Calculated properties

WFeSi [Ama2]; r2SCAN; formation energy per atom -0.27 eV per atom
epsilon-Ti2N [P42/mnm], (210) surface; r2SCAN; surface energy 2.41 J m-2
SrTi3O7 (strontium titanium oxide) [P2_1/m, No. 11]; r2SCAN; stabilisation energy of the self-trapped hole relative to the delocalised hole 0.64 eV; self-trapped hole level depth 1.82 eV
Ba7Cu4HgIr4O24 [P2, No. 3]; r2SCAN+U; maximum local magnetic moment 1.06 μ_B; spontaneous magnetization 0.00 T; energetic preference for ferromagnetism over the lowest-lying alternative ordering -30 meV per magnetic atom
Co12Ni9Te4 [P4mm], (001) surface; RPBE; adsorption energy of atomic hydrogen at the GGA-RPBE level 0.09 eV; adsorption energy of atomic oxygen at the GGA-RPBE level 2.56 eV; difference in energy of adsorption (H minus O) at the GGA-RPBE level -2.46 eV
Pb2ZnNi3O6 (lead zinc nickel oxide) [P4/nmm, No. 129]; r2SCAN+U; maximum local magnetic moment 1.66 μ_B; spontaneous magnetization 0.00 T; energetic preference for ferromagnetism over the lowest-lying alternative ordering -88.4 meV per magnetic atom
Rb3Y18Sn4Se17 (rubidium yttrium tin selenide) [P1, No. 1]; r2SCAN; mass per unit volume 5.36 g/cm3; E_hull (compound itself excluded from the hull) 7 meV atom⁻¹; E_coh per atom 4.98 eV per atom; total DOS at the Fermi energy 0.27 per eV per atom
CsTaN2 (cesium tantalum nitride) [I-42d, No. 122], (112) face; r2SCAN+rVV10 (remark: may be polar); surface energy 1.77 J m-2
yttrium oxysulfate [C2/c, No. 15]; r2SCAN+rVV10; total magnetic moment per atom 0.00 Bohr magnetons per atom
Na2Ga2O(BO3)2 [P-31c, No. 163]; r2SCAN; formation energy per atom -2.29 eV per atom
NaNb4W2Bi intermetallic [P4/nmm, No. 129]; r2SCAN+rVV10; formation energy per atom -0.01 eV per atom
lithium hafnate [Cmmm, No. 65]; r2SCAN; computed Eg^dir 5.12 eV